Computed values

1. ZnIn2GeN4 (I-4): r²SCAN net magnetization 0.0 μ_B/atom
2. WMoRe2 (Fm-3m): DFT-LDA ρ 18.26 g/cm3, decomposition energy ΔEd (compound minus competing phases) 114 meV/atom, D(EF) 0.90 per eV per atom